Calculated properties

r²SCAN on r²SCAN+rVV10 geometries gives a surface Zr atom (bonded to H and 6 O; 1.3 Å below the adsorbate-free surface's top heavy atom) beside the adsorbed product of the step O-Zr(C5H5)(NMe2)2* → O-ZrH(C5H5)(NMe2)* + MeN=CH2 (earlier: ZrCp(NMe2)3 binds at O-H and loses NMe2 as HNMe2) on ZrO₂(1̄11) (monoclinic, hydroxylated, bridging OH at 4.5 nm⁻²) (areal coverage of 0.75 per square nanometer) (remark: the product may have lower forms) a ground-state partial charge on Zr from Bader analysis of 2.61 e and a Zr Bader charge (core-hole state, incl. hole charge) of 2.63 e.